Calculated properties

a-InGaZnO4 at a low density of 4.75 g/cm³, O atom (neighbours Ga at 1.80 Å (which has 4 O), Zn at 1.91 Å (4 O), In at 2.10 Å (5 O)), defect-free quenched configuration #2, spectral broadening 1 eV, measured ZnO peak used as the energy calibration standard | r2SCAN with a full core hole (remark: such values missed their lab check; a learned potential made the glass) | O K-edge absorption onset at a cross section of 0.25 Mb: 531.89 eV | O K-edge XAS centroid (528–548 eV): 538.71 eV | 1st peak energy in O K-XANES (of 3 peaks): 533.7 eV | O K-edge photoabsorption peak location (no. 2 of 3): 535.9 eV | photon energy at the 3rd of 3 O K-edge absorption maxima: 545.1 eV
lone Bi atom on a substrate-free pristine 1H-NbS2 single layer | r2SCAN+rVV10 on rev-vdW-DF2 geometries (remark: not checked against measurements; noisy, as this method makes the sheet falsely magnetic) | ΔE‡ for passage through the sheet, relative to the landing site: 5.56 eV
3C-SiC (F-43m) with Sb on 3.7% of the C sites (1.8×10²¹ cm⁻³), periodic array of neutral dopants, at the undoped r2SCAN lattice, no spin-orbit coupling | TASK on r2SCAN geometries (remark: not checked against measurements) | height of the Fermi level above the conduction band bottom in the undoped crystal with the same free-electron density and a uniform neutralising background: 0.766 eV
elementary step Ru(cyclo[C(CHCH3)CHCHCHCH])(ads) → Ru(ads) + cyclo[C(CHCH3)CHCHCHCH](ads) on the Ru(10-11) surface | RPBE//rev-vdW-DF2 (remark: this method puts whole depositions too far uphill) | energy change of the surface reaction, each species adsorbed on its own: -0.06 eV
an O vacancy near the interface of amorphous Al2O3 on amorphous InGaZnO4, 2.5 Å into the amorphous InGaZnO4 from interface 2, total charge +1, reaction: H in the O vacancy → the vacancy + H on a nearby anion | DFT-r2SCAN (remark: one path at one site in one model; an end point may not be fully relaxed; may include a change elsewhere in the stack; more than one step, with one saddle converged; not checked against measurements) | activation energy of the forward reaction: 0.87 eV
hydroxylated α-cristobalite SiO2(101) (single silanols, 4.9 OH/nm²), band of the Hf-O stretch of OH bonded to Hf (the 3rd highest in wavenumber of 3 such; 2 modes per cell) at the reacting site before the step Hf-O-H* + SiCl4 → Hf-O-SiCl3* + HCl (earlier: HfCl4 binds at O-H and loses Cl as HCl, then H2O replaces the grafted group's Cl with OH, releasing HCl (three times)), cell area 1.6 nm² | r2SCAN+rVV10 | mean bond length ⟨r⟩ of the stretching bonds: 2.013 Å | Cartesian force constant of the bonded pair projected onto the bond axis: 15.4 eV/Å² | band composition (share of the assigned motion): 62 %
Si(100)-(2×1) with two H per dimer, one on each dimer atom, reaction Mo(PhEt)2 → Mo(PhEt)* + PhEt (with further changes of bonds; Mo(PhEt)2 = bis(ethylbenzene)molybdenum), surface cell area 1.18 nm², p = 10 Pa | transition-state theory on HSE06-D3(BJ)//r2SCAN+rVV10 (remark: r2SCAN+rVV10 missed its lab check on sticking probabilities; a lower path may exist; a structure isn't fully relaxed; from a constrained structure, not a true saddle; with estimated vibrations) | log10 of the reactive sticking coefficient at 250 °C: -19.1
isolated neutral He–Se diatomic system, head-on approach along the lowest potential curve found, at the stated c.m. energy | scalar-relativistic Hartree-Fock (remark: not checked against measurements) | minimum approach distance at an energy of 1000 eV: 0.2337 Å | minimum approach distance at an energy of 3000 eV: 0.1336 Å
3C-SiC (F-43m) at a substitutional Bi doping level of 7.6×10²⁰/cm³ (1.56% of C sites), periodic dopants in charge state q = 0, undoped lattice parameters from r2SCAN, w/o SOC | TASK on r2SCAN geometries (remark: not checked against measurements) | height of the Fermi level above the conduction band bottom in the undoped crystal with the same free-electron density and a uniform neutralising background: 0.451 eV
monoclinic HfO2 in P21/c, Te on O's site, on the O site with 3 Hf neighbours at a mean 2.08 Å, net spin 0 μB at charge 0 and 1 μB at charge -1 | DD-r2SCAN | E(0/1-) - E_VBM: 5.89 eV | E_CBM - E(0/1-): 0.69 eV
OH-terminated amorphous Al2O3 (7.2 OH nm⁻²), reaction [C2H5O]* + Hf(NMe2)4 → NMe2* + [C2H5O]Hf(NMe2)3 (Hf(NMe2)4 = tetrakis(dimethylamido)hafnium) at a full inhibitor layer of ethanol (bound by EtOH + OH* → C2H5O* + H2O; 5.4 per nm²), surface cell area 1.11 nm², p = 10 Pa | transition-state theory on ωB97M-V//r2SCAN+rVV10 (remark: not checked against measurements; from a constrained structure, not a true saddle; in the adsorbed product the ligand only bridges to the surface; one patch of a glass that a learned potential made; the products lie above the transition state; the slab has a lower form; with estimated vibrations) | log10 of the reverse rate constant in s⁻¹ at 250 °C: 8.7
Nb4B3C2 in Cmcm, #63, r2SCAN cell and atomic positions, with b > a > c | HSE06 + Boltzmann transport with a constant relaxation time (remark: the same calculation in r2SCAN missed its lab check on Hall coefficients for a constant mean free path; so anisotropic that a polycrystal's value can lie far from the mean) | low-field ordinary Hall constant at 295 K for a field applied along the a direction (positive if hole-like): -2.91 ×10⁻¹⁰ m³/C | weak-field ordinary Hall coefficient at 295 K with the magnetic field along the b axis: -6.17 ×10⁻¹⁰ m³/C | normal Hall coefficient at 295 K in a weak magnetic field parallel to c (negative for n-type conduction): -2.42 ×10⁻¹⁰ m³/C | directional mean of the ordinary Hall coefficient for ω_cτ ≪ 1 at 295 K (R_H < 0 for electrons): -3.83 ×10⁻¹⁰ m³/C
clean (111) surface of Rh, reaction GaMe3 → GaMe2* + Me* (dissociative adsorption), 0.99 nm² surface cell | RPBE//r2SCAN+rVV10 (remark: not checked against measurements; its electronic state is in doubt; other bonds change too; r2SCAN+rVV10's magnetism here may be an artefact) | reaction energy relative to the separated reactants: -0.76 eV
wurtzite-type GaN with lithium substituted on 12.5% and silicon on 25% of the cation sites, fully relaxed, single Ga30Si12Li6N48 SQS | r2SCAN+rVV10 | ρ: 5.106 g/cc | effective polar phonon wavenumber perpendicular to c: 573 cm-1 | effective polar phonon frequency (∥ c): 550 cm-1
aqueous [Cd(C4H4O6)(H2O)5], capped trigonal prismatic, singlet, ligand bound by 1 alcohol OH and 1 carboxyl O, protonated at alcohol O and coordinated alcohol O; ligand, in any protonation state: L-tartrate | B3LYP-D4/C-PCM with no outer waters | O–H bond length for the most positively charged H: 0.971 Å | ZPE: 557.9 kJ mol⁻¹ | coordination number of Cd: 7
zinc-blende AlP in F-43m, Na on Al's site, charge -2, no free-carrier scattering, 1e20 defects/cm³ | HSE06 (partly with r2SCAN force constants) + T-matrix and Boltzmann transport (remark: the same calculation in r2SCAN missed its lab check on dopants that give free carriers; the defect's scattering is probably a little low) | κ_lat(200 K): 64.1 W m⁻¹ K⁻¹ | κ_lat(400 K): 36.4 W m⁻¹ K⁻¹ | κ_lat(600 K): 26.3 W m⁻¹ K⁻¹
product complex of the gas-phase protolysis Ru(EtCp)2 + HCl → Ru(EtCp)Cl + EtCpH, singlet; EtCpH: 1-ethylcyclopentadiene | PBE0-D3(BJ)//ωB97X-D3(BJ) (remark: not checked against measurements) | 298 K enthalpy referenced to the isolated reactants: 29.5 kJ mol⁻¹
cobalt in P63/mmc, #194, under [0001] uniaxial compressive stress | DFT-PBEsol | volumetric strain (expansion positive) under 0.8% compressive strain: -0.4 % | volumetric strain (expansion positive) under 2% compressive strain: -1.1 % | volumetric strain (expansion positive) under 4% compressive strain: -2.1 % | volumetric strain (expansion positive) under 6% compressive strain: -2.9 % | volumetric strain (expansion positive) under 8% compressive strain: -3.5 % | volumetric strain (expansion positive) under 10% compressive strain: -4.0 %
reaction SiH4* + Cl* → SiH3* + HCl* on Si-terminated C54-TiSi2(111) precovered with 7.3 Cl per nm², surface cell area 1.36 nm² | RPBE//rev-vdW-DF2 (remark: the surface itself rearranges; the layer rearranges into a lower form than its reference; an adsorbed state may be short-lived; the layer has a lower arrangement that the search missed; the layer rearranges into a higher form than its reference, and a lower one may exist; may include a further rebuilding of the surface; a lower path may have been missed) | activation energy E_a (reference: reactants adsorbed separately): 1.89 eV | reverse reaction barrier with respect to separately adsorbed products: 1.76 eV
F⁻ + BrF4⁺ ion-pair channel of gas-phase BrF5 under electron impact | ωB97M-V//ωB97X-D3(BJ) (remark: not checked against measurements) | reaction threshold energy from thermochemistry at 0 K: 9.84 eV
gaseous GaMe2(NMe3), name: dimethyl(trimethylamine)gallium | PBE0-D3(BJ)//ωB97X-D3(BJ) (remark: not checked against measurements) | vertical ionization potential: 5.79 eV | IP_ad: 4.71 eV | adiabatic electron affinity: 0.39 eV | vertical detachment energy of the anion: 0.85 eV
Ge(111) with a single hydrogen atom chemisorbed on each first-layer germanium atom, etch step (*Ge)SiH2F + H(g) → *Ge• + SiH3F(g) (H• breaking the last Si-Ge back bond, from the Si side), 1.25 nm² surface cell | rev-vdW-DF2//r2SCAN+rVV10 (remark: not checked against measurements) | reactant adsorption energy (negative if bound): -0.04 eV | reaction energy from separated reactants to separated products: -1.34 eV | reaction energy ΔE_r (free reactants to adsorbed products, desorption excluded): -1.54 eV | desorption energy E_des of the volatile product: 0.20 eV
reaction Mo((CH3)3CN)2(N(CH3)2)2* + H* → Mo((CH3)3CN)2(N(CH3)2)* + HN(CH3)2* on Mo(110) precovered with 4.6 H per nm², surface cell area 1.75 nm² | optB88-vdW//rev-vdW-DF2 (remark: the same calculation in rev-vdW-DF2 missed its lab check on clean surfaces' barriers; the barrier may be too low, as DFT didn't follow the whole path; DFT didn't follow the whole path) | activation energy E_a (reference: reactants adsorbed separately): 1.55 eV
ZnPtSc in Cmcm, #63, r2SCAN-relaxed structure, a < c < b | DFT-HSE06 | ⟨v_F⟩: 7.61 ×10⁵ m/s
gaseous BMe2I, name: iododimethylborane | binary-encounter-Bethe (BEB) theory on Hartree-Fock orbitals with an ωB97M-V threshold (remark: not checked against measurements) | total electron-impact ionization cross section at 70 eV: 12.8 Å² | total electron-impact ionization cross section at 100 eV: 12.1 Å² | total electron-impact ionization cross section at 200 eV: 9.15 Å² | total electron-impact ionization cross section at 500 eV: 5.17 Å² | total electron-impact ionization cross section at 1000 eV: 3.09 Å²
C in Fd-3m, In on C's site next to a vacancy of C, in the lowest form on its migration path | DFT-HSE06 (remark: the same calculation in r2SCAN missed its lab check) | lowest eigenvalue of the elastic dipole tensor in charge state +1, with the Fermi level at the VBM (positive for lattice expansion): 2.6 eV | middle principal elastic dipole moment at charge +1, Fermi level at VBM (sign convention: positive expands the crystal): 38.3 eV | largest principal value of the elastic dipole tensor in charge state +1 with the Fermi level at the VBM (positive for lattice expansion): 38.3 eV
CH3O/TaSi2(10-12) adlayer system with Si termination, surface cell area 1.53 nm² | rev-vdW-DF2 | work function at a coverage of 0.7 per nm²: 4.49 eV | adsorbate Bader charge, averaged over the adlayer, at 0.7 adsorbates/nm²: -0.80 e | work function at a coverage of 2.6 per nm²: 3.48 eV | adsorbate Bader charge, averaged over the adlayer, at 2.6 adsorbates/nm²: -0.82 e | work function at a coverage of 3.9 per nm²: 3.27 eV | adsorbate Bader charge, averaged over the adlayer, at 3.9 adsorbates/nm²: -0.82 e
amorphous Si3N4 with 4.3 NH2 and 4.3 NH per 100 Å² of surface, reaction N-H* + HfCp2Cl2 → N-Hf(C5H5)2Cl* + HCl (HfCp2Cl2 = dichlorobis(cyclopentadienyl)hafnium) at a full inhibitor layer of acetic acid (bound by AcOH + NH2* → C2H3O2* + NH3; 4.3 per nm²), surface cell area 1.16 nm², p = 10 Pa | transition-state theory on ωB97M-V//r2SCAN+rVV10 (remark: not checked against measurements; a higher saddle may lie on the way; a spectator ligand has slipped on or left its metal; its edge-sharing tetrahedra may be unusually reactive; one patch of a glass that a learned potential made; the slab has a lower form; with estimated vibrations) | log10 of the site-normalised net rate (s⁻¹) at 150 °C, parallel reactions not considered: -36.0 | log10 of the site-normalised net rate (s⁻¹) at 250 °C, parallel reactions not considered: -29.6 | log10 of the site-normalised net rate (s⁻¹) at 350 °C, parallel reactions not considered: -25.2
CdTe in F-43m, Te vacancy at the coherent twin boundary on (111), a rotation twin, charge 0 | HSE06 on r2SCAN geometries (remark: not checked against measurements; the reference site may not be converged) | ΔE_seg (site adjacent to the fault plane, nearest position, negative = segregation favored): 0.050 eV
appearance of F⁺ from gaseous WSF2 under electron impact (co-products: WSF + 2 e⁻) | r2SCAN-D4//ωB97X-D3(BJ) (remark: not checked against measurements) | reaction threshold energy from thermochemistry at 0 K: 23.64 eV
free-standing wurtzite (P6_3mc) ZnO(10-10) slab with 2 cation layers, without adsorbed species | r2SCAN+rVV10 (remark: not checked against measurements; the film left that phase as it relaxed, and what it became depends on the search; the k-mesh can miss a band edge) | mean IE of the two faces: 5.89 eV | EA (average of both surfaces): 4.23 eV | theoretical bandgap energy (counting any surface states): 1.66 eV
an As dangling bond (backed by one As, one Ga and one In) with added F near the interface of Al2O3 on As-terminated In0.5Ga0.5As(001), 0.9 Å into the In0.5Ga0.5As from interface 1, the upper As-terminated (001) face of In0.5Ga0.5As against Al2O3 | DFT-r2SCAN (remark: one site in one model; the carrier is trapped on other atoms nearby; the site was built around H, so may be tight; a lower structure may be missing; the passivant doesn't stay bonded at the defect; the defect moves or rebonds away from this site; not checked against measurements) | F binding energy at fixed charge state q = 0 (free-atom reference, positive = bound): 5.11 eV